DFT results

formula; space group; method; result
trigonal CaMg2AsP; P3m1, trigonal; HSE06 with spin-orbit coupling where it matters, at 300 K; density-of-states mass of the holes in HSE06 0.59 mₑ
monoclinic Al2Si2O7; C2/c, monoclinic; r2SCAN; bulk modulus 146 GPa